{"compound": "KCu3S2", "space_group": "C2/m", "system": "element: Cu, temperature: 600, vacancies: 0", "method": "PET-MAD, by classical dynamics", "activation energy of copper self-diffusion in the pristine crystal from universal-potential molecular dynamics [eV]": 0.62}